{"compound": "an isolated pair of neutral Lu and Ta atoms", "system": "lowest electronic state found, classical scattering by the repulsive part of the potential, Ta striking Lu at rest, by laboratory energy", "method": "scalar-relativistic r2SCAN", "remark": "not checked against measurements", "nuclear stopping cross section (at 203 eV) [eV Å²]": 509, "nuclear stopping cross section (at 610 eV) [eV Å²]": 1030, "nuclear stopping cross section (at 2034 eV) [eV Å²]": 2100, "nuclear stopping cross section (at 6103 eV) [eV Å²]": 3760}